Calculated properties

4H-SiC (P6$_3$mc), Ba dopant on a Si site ($\mathrm{Ba_{Si}}$), 4H phase, silicon k position, net charge -2 on the defect by PBEsol (partly with r2SCAN force constants) + T-matrix (remark: not checked against measurements; the defect's scattering is probably a little low; a charged defect's resonance can depend on the cell's size; from a small supercell, whose images affect the defect strongly) => lowest frequency of resonant phonon scattering, identified from phase shifts, sharp or broad 2.8 THz